* c-BAs, H interstitial defect (H$_{i}$): r2SCAN with HSE06 band edges no. of unpaired electrons for defect charge +1 0.00, no. of unpaired electrons for defect charge 0 1, no. of unpaired electrons for defect charge -1 0.00
* Y$_{2}$Mo$_{3}$O$_{12}$ [#113], substitutional Zr on the Y site (ZrY): r2SCAN with HSE06 band edges (remark: further charges may be stable) no. of unpaired electrons for defect charge +1 0.00, no. of unpaired electrons for defect charge 0 1